Crystal & Case & Functional & Remark & Result \\
\hline
gaseous C2F3Br & name: bromotrifluoroethylene & G0W0@ωB97X-D3(BJ)//ωB97X-D3(BJ) & not checked against measurements & E_B of occupied level 11 (numbered from the HOMO, degenerate levels grouped) 20.5 eV; E_B of occupied level 12 (numbered from the HOMO, degenerate levels grouped) 22.0 eV; E_B of occupied level 13 (numbered from the HOMO, degenerate levels grouped) 25.0 eV; E_B of occupied level 14 (numbered from the HOMO, degenerate levels grouped) 27.1 eV; E_B of occupied level 15 (numbered from the HOMO, degenerate levels grouped) 39.0 eV; E_B of occupied level 16 (numbered from the HOMO, degenerate levels grouped) 40.6 eV \\
gaseous SiH2(SMe2) & name: (dimethyl sulfide)dihydridosilicon & G0W0@ωB97X-D3(BJ)//ωB97X-D3(BJ) & not checked against measurements & E_B of occupied level 11 (numbered from the HOMO, degenerate levels grouped) 20.9 eV; E_B of occupied level 12 (numbered from the HOMO, degenerate levels grouped) 23.8 eV; E_B of occupied level 13 (numbered from the HOMO, degenerate levels grouped) 26.2 eV \\
gaseous BMe3(NMe3) & name: trimethyl(trimethylamine)boron & G0W0@ωB97X-D3(BJ)//ωB97X-D3(BJ) & not checked against measurements & E_B of occupied level 11 (numbered from the HOMO, degenerate levels grouped) 20.9 eV; E_B of occupied level 12 (numbered from the HOMO, degenerate levels grouped) 20.9 eV; E_B of occupied level 13 (numbered from the HOMO, degenerate levels grouped) 22.2 eV; E_B of occupied level 14 (numbered from the HOMO, degenerate levels grouped) 23.7 eV; E_B of occupied level 15 (numbered from the HOMO, degenerate levels grouped) 29.8 eV \\